Calculated properties

gas-phase EI fragmentation WFCl4 + e⁻ → [WFCl3]⁺ + Cl + 2e⁻ | ωB97M-V//ωB97X-D3(BJ) (remark: not checked against measurements) | thermodynamic threshold energy at 0 K: 11.27 eV
electron-impact dissociative attachment of CF2Br gas forming CFBr and F⁻ | CCSD(T)//ωB97X-D3(BJ) (remark: not checked against measurements) | thermodynamic threshold energy at 0 K: 0.59 eV